Simulation summary

According to r2SCAN, the (101) surface of NdPdSb2 (P4/nmm) has a work function Φ of 4.52 eV.
According to r2SCAN, HfTi2Nb4Mo(10-2) surface (C2/m, No. 12) has a work function Φ of 4.48 eV.
According to PBEsol, the (100) surface of Ru3OsSi4 (Im-3m) has a work function Φ of 4.60 eV.
According to r2SCAN, Ca6CBi2(10-12) surface (P-3m1, No. 164) has a work function Φ of 2.94 eV.
According to r2SCAN, tetragonal Mo5Si3(101) surface has a work function Φ of 4.43 eV.
According to r2SCAN+rVV10, Y2Bi3Te(102) surface (P4/nmm, No. 129) has a work function Φ of 4.34 eV.
At the r2SCAN+D4 level, AuSbTe4(0001) surface (P-3m1, No. 164) shows a work function Φ of 4.83 eV.
According to r2SCAN, LiNb6Ir(312) surface (Pm-3, No. 200) has a work function Φ of 3.76 eV.
According to r2SCAN, VH2(101) surface (I4/mmm, No. 139) has a work function Φ of 4.30 eV.
According to r2SCAN, LiCaO(111) surface (P4/nmm, No. 129) has a work function Φ of 2.42 eV.
According to r2SCAN, Ca6RuBi2(101) surface (P21/c, No. 14) has a work function Φ of 2.77 eV.
According to r2SCAN, PtGa(110) surface (P213, No. 198) has a work function Φ of 4.80 eV.
According to r2SCAN+rVV10, Sc2GaAl5(111) surface (P4/mmm, No. 123) has a work function Φ of 4.07 eV.
According to r2SCAN+rVV10, the (001) surface of La2RuN3 (Immm) has a work function Φ of 2.55 eV.
According to LDA, YPt2Be2(112) surface (I4/mmm, No. 139) has a work function Φ of 4.41 eV.
According to r2SCAN, the (10-17) surface of Ti2Mo2C3 (R-3m) has a work function Φ of 4.19 eV.